DFT results

Al2PAs [R3m], Sn substituting for Al (next to 3 As and 1 P), 1 in 14 / SCAN (remark: doubtful: it includes the strain energy of another functional's geometry) / substitutional energy 2.39 eV
SnGeO₂ [#129], N-on-O substitution (next to 4 Sn), 1-in-16 replacement / rev-vdW-DF2 (remark: doubtful) / substitutional energy 4.02 eV
GaAl₅N₆ [#8], O-on-N substitution (site 2 of 6), 1-in-18 replacement / SevenNet-l3i5 (machine-learned potential) / substitutional energy -1.31 eV
Y₂BNBr₂, O-on-N substitution in a sheet, 1-in-4 replacement / vdW-DF-cx (remark: doubtful: it includes the strain energy of another functional's geometry) / substitutional energy -1.96 eV